Simulation summary

Task: estimate the r²SCAN+rVV10 result for WZnO₄ [#88].
Answer: enthalpy of formation -2.06 eV/atom
In experiments on WZnO4 (P2/c), the formation enthalpy is -293 kcal/mol, or -2.12 eV/atom (298 K).

Q: What does HISS give for HfGaAl2 [Fmmm]?
A: The calculated band gap is 0.00 eV.